transition-state theory with Eckart tunneling on ωB97M-V//ωB97X-D3(BJ) run on gas-phase reaction Zr(N(CH3)2)4 + cyclo[OSiH2OSiH2] → Zr(OSiH2OSiH2N(CH3)2)(N(CH3)2)3, second reactant: a molecular model of a siloxane ring of two Si; surface modeled: silica (remark: not checked against measurements; in ωB97M-V at 300 °C it's limited by collisions, so only an upper bound; overstated, as the saddle lies below the reactants) finished: log10 of the reaction probability per collision (100 °C, high-pressure limit) = 0.0, log10 of the reaction probability per collision (200 °C, high-pressure limit) = 0.0, log10 of the reaction probability per collision (300 °C, high-pressure limit) = 0.0, log10 of the reaction probability per collision (400 °C, high-pressure limit) = 0.0
transition-state theory on r2SCAN+rVV10 run on amorphous Si3N4 with 4.3 NH2 and 4.3 NH per nm², reaction [C2H3O2]* + MoO2(acac)2 → acac* + [C2H3O2]MoO2(acac) (MoO2(acac)2 = bis(acetylacetonato)dioxomolybdenum) at a full inhibitor layer of acetic acid (bound by AcOH + NH2* → C2H3O2* + NH3; 4.3 per nm²), less one molecule per cell,, 1.16 nm² cell, gas at 10 Pa (remark: not checked against measurements; a higher saddle may lie on the way; a structure isn't fully relaxed; crowded by its periodic images; from a constrained structure, not a true saddle; its edge-sharing tetrahedra may be unusually reactive; one patch of a glass that a learned potential made; the slab has a lower form; with estimated vibrations) finished: log10 of the prefactor of the reaction from the adsorbed state in s⁻¹ (250 °C) = 10.7, log10 of the rate constant of the reaction from the adsorbed state in s⁻¹ (250 °C) = -21.2
rev-vdW-DF2 run on scission of surface-bound CCCHCHCCO into surface-bound CCHCHCC and CO on Mo(111) (remark: the saddle has no imaginary mode on a rigid slab) finished: C-C distance in the transition state (breaking bond) = 2.50 Å, net Bader charge on the adsorbate in the transition state = -3.23 e, zero-point correction to the forward barrier = -0.05 eV
DD-RSH-CAM run on ordered Ga₀.₁₂₅Al₀.₈₇₅N (Cm), Cr(Ga) center, an ordered alloy (remark: less sure for a partly filled d or f shell; this method missed its lab check) finished: transition level above valence band (+1/0) = 2.45 eV, transition level below conduction band (+1/0) = 3.54 eV, transition level above valence band (0/-1) = 3.93 eV, transition level below conduction band (0/-1) = 2.05 eV
ωB97X-D3(BJ) run on transition state of the gas-phase ligand exchange Al(CH3CH(CH3)O)(CH3)2 + SiH2Cl2 → Al(CH3CH(CH3)O)(CH3)Cl + SiH2ClCH3, singlet path finished: Si-C distance (forming bond) = 2.10 Å, Si-C Mayer bond order (forming bond) = 0.73
r2SCAN+rVV10 run on amorphous SiO2 with 4.1 OH per nm², etch step (*O)SiF3 + PF5(g) → *OPF4 + SiF4(g) (PF5 breaking the last Si-O back bond; once the site has reacted with 2 HF), at the Si that starts bonded to F at 1.56, F at 1.57, F at 1.57 and O at 1.60 Å, whose 1.60 Å bond breaks, 1.45 nm² cell (remark: one patch of a glass that a learned potential made; one site of one small amorphous model; the surface is metastable, as it has a lower form) finished: length of the new O-P bond in the product = 1.55 Å
DFT-PBEsol run on Al-doped polar orthorhombic Hf₀.₅Zr₀.₅O₂ (Pca2₁) with Al on 6.25% of cation sites and charge-compensating vacancies on 1.56% of O sites, (001) film at -3% biaxial strain, one quasi-random Hf15Zr15Al2O63 cell (remark: not checked against measurements) finished: lattice constant a = 5.073 Å, lattice constant b = 4.864 Å, lattice constant c = 5.144 Å
HSE06 on r2SCAN+rVV10 geometries run on polar orthorhombic (Pca21) Hf₀.₅Zr₀.₅O₂ with La on 12.5% of the cation sites and Ta on 12.5% of the cation sites, stress-free, one quasi-random Hf12Zr12La4Ta4O64 cell, uniform polarization reversal through the tetragonal structure (remark: the polar phase is strongly distorted) finished: theoretical band gap (at the transition state) = 5.35 eV
r2SCAN+rVV10 run on bare Ru(0001) slab, reaction HfI4 → HfI3* + I* at a full inhibitor layer of aniline (bound by aniline → C6H6N* + ½ H2; 1.9 per nm²), 1.57 nm² cell (remark: not checked against measurements; an unconfirmed saddle; the inhibitors move aside, over an unknown barrier) finished: transition-state energy (relative to the separated reactants) = -4.04 eV, shift of the transition-state energy by the inhibitor (inhibited less uninhibited surface, each at its best site) = 1.53 eV
transition-state theory on r2SCAN+rVV10 run on bare Cu(100) slab, (dimethylamino)trimethylsilane adsorbed, 1.01 nm² cell finished: Arrhenius activation energy of molecular desorption (250 °C) = 1.02 eV, log10 of the prefactor of molecular desorption in s⁻¹ (250 °C) = 17.9, log10 of the rate constant of molecular desorption in s⁻¹ (150 °C) = 5.8, log10 of the rate constant of molecular desorption in s⁻¹ (250 °C) = 8.1, log10 of the rate constant of molecular desorption in s⁻¹ (350 °C) = 9.7, log10 of the rate constant of molecular desorption in s⁻¹ (450 °C) = 10.8
ωB97X-D3(BJ) run on gaseous P(SiH3)2, name: bis(silyl)phosphorus finished: Hirshfeld charge on the P atom = -0.08 e, Hirshfeld charge on each silyl ligand = 0.04 e, Hirshfeld spin population on the P atom = 0.80, Hirshfeld spin population on each silyl ligand = 0.10
DFT (LDA) run on tetragonal (P42/nmc) HfO₂:In with In at a cation-site fraction of 6.25% and compensating V_O at an O-site fraction of 1.56%, clamped to the polar phase's (111) plane at 0% biaxial strain, in its own lowest orientation, one quasi-random Hf30In2O63 cell (remark: not checked against measurements; the tetragonal cell is distorted, and is tetragonal only on average) finished: shortest edge of the pseudocubic cell = 5.010 Å, middle edge of the pseudocubic cell = 5.030 Å, longest edge of the pseudocubic cell = 5.125 Å
PBEsol ΔSCF on r2SCAN+rVV10 geometries run on (0001)-oriented α-Al₂O₃ with its surface hydroxylated to 15.3 bridging OH per nm², C atom (in C2H6Ga; bonded to 3 H and Ga; one of 2 alike) of the adsorbed product of the step O-H* + GaMe3 → O-GaMe2* + CH4, coverage 0.73 per nm² (remark: not checked against measurements; the product may have lower forms) finished: core-level C 1s binding-energy shift (relative to C bonded to 3 H and Ga in gaseous GaMe3) = -1.37 eV
r2SCAN with HSE06 band edges run on ZrO2 (Pca21), interstitial C, in the growth that favours it most, with chemical potentials relative to the elements of 0 eV for C (remark: a lower state may be missing; not checked against measurements) finished: formation energy with Fermi level at valence band top (charge +4) = -5.86 eV, formation energy with Fermi level at valence band top (charge +3) = -2.98 eV, formation energy with Fermi level at valence band top (charge +2) = -0.59 eV, formation energy with Fermi level at valence band top (charge +1) = 2.82 eV, formation energy with Fermi level at valence band top (charge 0) = 5.80 eV, formation energy with Fermi level at valence band top (charge -1) = 9.14 eV
PBE0-D3(BJ)//ωB97X-D3(BJ) run on gas-phase dissociative electron attachment e⁻ + C6H5I → C6H4I (SMILES Ic1[c]cccc1) + H⁻, parent molecule: iodobenzene (remark: not checked against measurements) finished: thermochemical threshold energy at 0 K = 4.09 eV
DFT-r2SCAN run on a-Ga-Zn-O (cation ratio Ga:Zn = 1:2), O atom (bonded to 3 Zn; to 4 Zn without the defect; 3.41 Å from the defect) at an O vacancy holding one H (charge +1; as H on metal; the missing O was bonded to 1 Ga and 3 Zn; nearest metals Ga at 1.8 Å, Zn at 1.9 Å, Zn at 2.4 Å, Zn at 3.0 Å and Zn at 3.2 Å) (remark: such values missed their lab check; a learned potential made the glass; the sign means little, as η is near 1) finished: quadrupole coupling C_Q of ¹⁷O = 3.33 MHz, field-gradient asymmetry η = 0.95